Calculated properties

## amorphous InGaZnO4 (cooled at 3 K/ps), O atom (bonded to 2 Ga and 1 Zn at 1.84 to 2.05 Å), defect-free, quenched sample 4
r²SCAN with semicore states results
remark: such values missed their lab check; a learned potential made the glass
oxygen-17 quadrupolar coupling C_Q: 5.06 MHz

## In-Ga-Zn oxide (amorphous, 4:2:3 metal atomic ratio), O atom (of a hydroxyl; neighbours Zn at 2.02 Å (which has 3 O), Zn at 2.06 Å (5 O), In at 2.29 Å (5 O); H at 0.978 Å; 0.98 Å from the defect) at interstitial H (charge -1; as a hydroxyl; nearest metals Zn at 2.3 Å, Zn at 2.3 Å, Zn at 2.5 Å, In at 2.7 Å and In at 3.1 Å)
r²SCAN results
remark: such values missed their lab check; a learned potential made the glass; it may ionize in a larger cell; metals trap two of the electrons, and in HSE06 such forms are almost never as stable as charge +1
oxygen-17 quadrupolar coupling C_Q: -5.03 MHz
electric field gradient asymmetry parameter: 0.26

## In-Ga-Zn oxide (amorphous, 10:1:1 metal atomic ratio), O atom (bonded to 2 In and 1 Ga; to 2 In, 1 Ga and 1 Zn without the defect; 3.07 Å from the defect) at an O vacancy holding one H (charge +1; as H on metal; the missing O was bonded to 3 In; nearest metals In at 2.1 Å, In at 2.3 Å, In at 2.4 Å, In at 2.9 Å and Zn at 3.2 Å)
LAK on r²SCAN geometries results
remark: such values missed their lab check; a learned potential made the glass
oxygen-17 quadrupolar coupling C_Q: 4.07 MHz

## In-Ga-Zn oxide (amorphous, 2:1:1 metal atomic ratio), O atom (bonded to 2 In and 2 Zn; 3.33 Å from the defect) at an O vacancy (charge 0; the missing O was bonded to 3 In and 1 Zn; nearest metals Zn at 1.7 Å, In at 1.8 Å, In at 2.2 Å, In at 2.6 Å and Zn at 3.5 Å)
r²SCAN results
remark: such values missed their lab check; a learned potential made the glass
oxygen-17 quadrupolar coupling C_Q: -2.33 MHz
electric field gradient asymmetry parameter: 0.74

## indium zinc oxide (amorphous, 1 In per 3 Zn), O atom (bonded to 1 In and 3 Zn; to 2 In and 2 Zn without the defect; 2.40 Å from the defect) at an O vacancy holding one H (charge +1; as H on metal; the missing O was bonded to 1 In and 3 Zn; nearest metals In at 1.9 Å, Zn at 2.0 Å, Zn at 2.0 Å, Zn at 2.3 Å and Zn at 3.4 Å)
HSE06 on r²SCAN geometries results
remark: such values missed their lab check; a learned potential made the glass; includes a lasting rearrangement of the glass
oxygen-17 quadrupolar coupling C_Q: -1.37 MHz

## In-Ga-Zn oxide (amorphous, 3:1:2 metal atomic ratio), O atom (bonded to 2 In and 1 Ga; 3.57 Å from the defect) at an O vacancy holding one H (charge +1; as H on metal; the missing O was bonded to 4 In; nearest metals In at 2.0 Å, In at 2.3 Å, In at 2.4 Å, In at 2.4 Å and In at 3.4 Å)
r²SCAN results
remark: such values missed their lab check; a learned potential made the glass; the structure isn't a minimum in HSE06; includes a lasting rearrangement of the glass
oxygen-17 quadrupolar coupling C_Q: 4.96 MHz
electric field gradient asymmetry parameter: 0.62

## gallium zinc oxide (amorphous, 5 Ga per 1 Zn), O atom (bonded to 3 Ga; 2.77 Å from the defect) at interstitial H (charge -1; as H on metal; nearest metals Ga at 1.7 Å, Ga at 2.0 Å, Ga at 2.2 Å, Ga at 2.7 Å and Ga at 2.9 Å)
HSE06 on r²SCAN geometries results
remark: such values missed their lab check; a learned potential made the glass; usually not the lowest form at this charge
oxygen-17 quadrupolar coupling C_Q: 6.42 MHz

## amorphous In-Ga-Zn oxide (In:Ga:Zn = 1:3:2), O atom (bonded to 1 In and 2 Ga; 3.01 Å from the defect) at an O vacancy (charge 0; the missing O was bonded to 1 In, 1 Ga and 2 Zn; nearest metals Ga at 1.5 Å, Zn at 1.5 Å, Zn at 2.3 Å, In at 2.7 Å and Ga at 3.4 Å)
HSE06 on r²SCAN geometries results
remark: such values missed their lab check; a learned potential made the glass
oxygen-17 quadrupolar coupling C_Q: 5.69 MHz

## amorphous In-Ga-Zn oxide (In:Ga:Zn = 5:1:6), O atom (bonded to 3 In and 1 Zn; 2.18 Å from the defect) at interstitial H (charge +1; as a hydroxyl; nearest metals Zn at 2.2 Å, Zn at 2.5 Å, In at 2.6 Å, In at 2.7 Å and Ga at 2.9 Å)
LAK on r²SCAN geometries results
remark: such values missed their lab check; a learned potential made the glass
oxygen-17 quadrupolar coupling C_Q: 3.61 MHz

## In2O3 in the amorphous phase, O atom (bonded to 3 In; 3.01 Å from the defect) at an O vacancy (charge +2; the missing O was bonded to 3 In; nearest metals In at 2.5 Å, In at 2.7 Å, In at 2.8 Å, In at 2.9 Å and In at 3.6 Å)
LAK on r²SCAN geometries results
remark: such values missed their lab check; a learned potential made the glass
oxygen-17 quadrupolar coupling C_Q: 4.86 MHz